First-principles data

Formula, Symmetry, Case, Method, Result
VPd2Pt, I4/mmm, -, r²SCAN with spin–orbit coupling, orbital magnetic moment of vanadium with spins along [1 −1 0] 0.022 μ_B
tetragonal YPtAu2, "I4/mmm, #139", -, DFT (r2SCAN), absolute value of eQV_zz/h at the gold nucleus 8.70 MHz; highest ν_NQR(Au) 4.35 MHz
byströmite (magnesium antimonate), -, p-type carriers, r²SCAN with spin–orbit coupling, Seebeck coefficient at 300 K and a carrier concentration of 1e+21 cm⁻³ 48 μV/K
orthorhombic IrGe4, "Ccce, #68", -, DFT (r2SCAN), V_zz at the Ir nucleus 16.6 ×10²¹ V/m²; η of the EFG at Ir 0.38; absolute value of eQV_zz/h at the iridium nucleus 328 MHz; highest ν_NQR(Ir) 168 MHz